MgO (Fm-3m), B on Mg's site next to B on Mg's site, charge +2, Ci symmetry by HSE06 at r²SCAN's lattice -> mean distance from B to 3 O neighbours (for the other of the defect's two B) 1.399 Å, mean distance from B to 3 O neighbours (for one of the defect's two B) 1.398 Å